First-principles data

Within r2SCAN+rVV10, cubic Li2S(110) grown on fluorite ThO2(110), fit 3 is found to have a work of separation of 1.41 J m-2, a shortest nearest-neighbour distance across the interface of 1.95 angstrom and an interface dipole of 2.18 eV.

Within r2SCAN+rVV10, hexagonal Zr3Al3C5(0001) grown on perovskite CaSnO3(010) is found to have a shortest nearest-neighbour distance across the interface of 1.74 angstrom and an interface dipole of -0.480 eV.

monoclinic As2Se3(010)/monoclinic BiSe2(100) was studied in r2SCAN+rVV10 with HSE06 band edges, where its VBO (film − the substrate) equals -0.254 eV and its CBO (film − the substrate) equals 0.767 eV.

D022 NbGa3(101) grown on post-perovskite CaPtO3(010) was studied in r2SCAN+rVV10 (remark: this method failed a lab check: work of separation), where its work of separation equals 3.94 J m-2.